cubic Y2O3 in Ia-3, Al on Y's site next to Zr on Y's site, charge +2, C1 symmetry; HSE06 at r2SCAN's lattice; average distance between the defect Al atom and 4 neighboring O atoms: 1.856 Å